Calculations on an As vacancy near the interface of pseudomorphic Al0.25Ga0.75As on GaAs(001) (5.0 Å into the Al0.25Ga0.75As from interface 1, at a site bonded to 1 Al + 3 Ga) with HISS (remark: one site in one model; a metastable level in HSE06; the defect moves or rebonds away from this site; includes a wider rearrangement of the stack; not converged with the cell's size; the same calculation in HSE06 missed its lab check) yield a thermodynamic charge transition level ε(-2/-3) referenced to the GaAs valence band maximum of 0.93 eV. With r2SCAN+rVV10, we obtain for a lone chromium (Cr) atom on free-standing pristine monolayer 1H-MoS2, lattice stretched 2% in both in-plane directions (adsorption minimum, periodically repeated 81-atom sheet) (remark: the spin state depends on the k-mesh) a top filled electronic level, measured from the vacuum level on the side where the atom sits of -4.40 eV and a LUMO energy relative to the vacuum level on the atom's side of -4.28 eV. Calculations on Cd substituting for Nb (Cd_Nb) in NbN (P-6m2, No. 187) (Δμi ≤ 0 and vacancy E_f ≥ 0 as the only bounds on the rich limits, no limits from other compounds) with r²SCAN (remark: not checked against measurements; a structure wasn't relaxed in its final electronic state) yield a defect formation energy of dissolved Cd, Nb-rich chemical potentials, bulk Cd reference of 5.28 eV and a defect formation energy of dissolved Cd, N-rich chemical potentials, bulk Cd reference of 2.63 eV. With PBEsol on r2SCAN geometries, we obtain for substitutional Ge on the Ta site in amorphous TaB2 (site-averaged) (remark: not checked against measurements; a learned potential made the glass; only 2 sites gave a value; sites were chosen for an easy hop of the host's atom) a solute–vacancy binding energy for an adjacent Ta vacancy (positive = attraction) of 0.46 eV. Calculations on the Ba–C complex (Ba_Hf–C_O) in monoclinic HfO2 (charge +2, on the O site with 3 Hf at 2.04 to 2.14 Å, atom: C with 2 O at 1.30 to 1.33 Å and 2 Hf at 2.39 to 2.65 Å, part of the defect) with PBEsol ΔSCF on r2SCAN geometries (remark: such values missed their lab check; less sure, as charge may have moved towards the hole) yield a C 1s core-level binding energy shift relative to interstitial C in charge state +4 of -3.28 eV. Calculations on Si on Hf's site in HfZrO4 (Pc) (net spin 0 μB at charge 0 and 1 μB at charge -1, in a metastable form at charge 0) with HSE (remark: from an extrapolated curve; such values missed their lab check) yield a lattice relaxation energy in charge state -1, starting from the relaxed structure of charge state 0 of 1.69 eV and a Huang–Rhys factor S for relaxation in charge state -1 from the geometry of charge state 0 of 57. Calculations on gaseous MnCp(CO)(OH2) (name: aqua(carbonyl)(cyclopentadienyl)manganese) with binary-encounter-Bethe (BEB) theory on G0W0 levels//ωB97X-D3(BJ) (remark: not checked against measurements; a ground state's spin is unsure) yield a maximum total electron ionization cross section σ_max of 22.4 Å² and an electron energy at the ionization cross section maximum of 80 eV. Calculations on F at an interstitial site (F_i) in Ta2C (P-3m1, No. 164) (at 1 bar F2, assuming no compound formation) with RPBE on rescaled r2SCAN geometries (remark: not checked against measurements) yield a base-10 logarithm of the solid solubility of fluorine at 400 °C in atoms per matrix atom of -3.1 and a base-10 logarithm of the solid solubility of fluorine at 800 °C in atoms per matrix atom of -3.8. With GGA-PBEsol, we obtain for wurtzite GaN with 33.3% Gd on the cation sublattice ((0001) film, +2% biaxial strain, Ga32Gd16N48 SQS cell, homogeneous polarization switching via the h-BN-like structure) a Ps = ΔP/2 along the c axis of 97.3 μC/cm2. With r2SCAN on r2SCAN+rVV10 geometries, we obtain for the reaction Ge-Se + HCl → Ge-Cl + H-Se of one molecule with one Ge-Se bond in glassy GeSe2 (scission of a representative 2.38 Å bond, with 4 Se around the attacked germanium and 2 Ge subtending 80° at the leaving selenium) (remark: not checked against measurements; a learned potential made the glass) an energy of the unreacted molecule adjacent to the bond vs. the isolated molecule and guest-free glass of -0.18 eV. Calculations on the band of the skeletal bend at CH bonded to two C and Ru (mixed with the skeletal bend at CH bonded to two C and two Ru; antisymmetric Ru-C stretch of CH bonded to two C and Ru; the 4th highest in wavenumber of 4 such; one mode per cell) at the reacting site after the step RuCp2 → C10H9Ru* + H* (RuCp2 dissociates at a C-H bond of a ring) on bare Ru(0001) (1.0 nm² cell) with GGA-PBEsol (remark: not checked against measurements; the product may have lower forms) yield an IIR per cell (E ⊥ surface) of 0.0 km/mol. Calculations on α-In2Se3-prototype monolayer AlInSe2Te (top to bottom Se-In-Te-Al-Se) (centred-middle-anion AbCaB stacking, both metals sixfold, clamped to the polar lattice, referenced to the polar form with its fourfold metal below) with r²SCAN (remark: not checked against measurements) yield an energy relative to the polar form of 123.67 meV per 5-atom cell.